In experiments on HgIn2Te4 (I-4), the band gap is 0.86 eV (defect chalcopyrite (uncertain), 298 K). r²SCAN predicts that defect chalcopyrite HgIn2Te4 (I-4) has a calculated smallest direct gap of 0.949 eV.
HSE06 predicts that Cd6HgSe5Te2 (R3m, rhombohedral) has a calculated smallest direct gap of 0.534 eV.